First-principles data

Task: estimate the BEEF-vdW result for AlHgZr2 (space group I4/mmm, #139).
Answer: formation energy -0.21 eV per atom

Q: What does HSE06 hybrid DFT give for ordered Sr0.5Ca0.5AuAl (space group P-3m1, #164) (remark: doubtful: it includes the strain energy of another functional's geometry)?
A: The formation energy is -0.59 eV per atom.